Computed values

Task: estimate the DFT-LDA result for the (11-20) surface of CaHfO2F2 (R3m) (5.5 Å film).
Answer: ionisation energy 7.31 eV